Computed values

amorphous InGaZnO4 (cooled at 3 K/ps), O atom (bonded to 3 In and 1 Zn; 3.54 Å from the defect) at an O vacancy holding one H (charge -1; as H on metal; the missing O was bonded to 2 In and 1 Ga; nearest metals Ga at 1.7 Å, In at 1.8 Å, In at 2.2 Å, Ga at 3.3 Å and Zn at 3.5 Å) by r²SCAN (remark: such values missed their lab check; a learned potential made the glass; it may ionize in a larger cell; metals trap two of the electrons, and in HSE06 such forms are almost never as stable as charge +1) → NQCC C_Q for ¹⁷O -2.59 MHz, asymmetry parameter η of the electric field gradient tensor 0.58